PBE0-D3(BJ)//ωB97X-D3(BJ) predicts that the gas-phase abstraction GeH4 + O → GeH3 + OH (remark: the same calculation in ωB97M-V missed its lab check on activation energies) has an activation enthalpy at 298 K (from separated reactants, triplet path) of -13.2 kJ/mol.
DFT (r2SCAN) gives an O vacancy defect adjacent to a Si dopant on a Ge site (VO–SiGe) in rutile germanium(IV) oxide (charge 0, C2v symmetry, local vibrational mode: the 2nd highest of 2, in a phonon gap) (remark: may lie within the host's longitudinal optical band) a share of the mode's kinetic energy (on an O 1.76 Å from the defect's Si, the 3rd highest in share of 3 such) of 0.03 and an angle of the motion from the c axis (for the defect's Si) of 87 degrees.
hybrid DFT (HSE06) gives nitrogen substituting for oxygen together with added hydrogen near the amorphous SiO<sub>2</sub>/amorphous InGaZnO<sub>4</sub> interface (1.3 Å into the amorphous InGaZnO4 from interface 1) (remark: one site in one model; the passivant doesn't stay bonded at the defect) a net spin moment (charge state +3) of 1 μB and a largest Hirshfeld spin of one atom, on N (charge state +3) of 0.52 μB.
DFT (r2SCAN) gives an additional S atom in a-Ti<sub>35</sub>Al<sub>15</sub>N<sub>50</sub> (in one cell, at the highest saddle of the easiest endless path, with nearby atoms Ti 2.33, Ti 2.41, Ti 2.43, Ti 2.60, N 2.61, N 2.66, Ti 2.96 Å away) (remark: a learned potential made the glass) a Bader charge of S of -1.04 e, a rough partial volume of S of 10.3 Å³ and a largest displacement of a host atom (one of N) of 2.14 Å.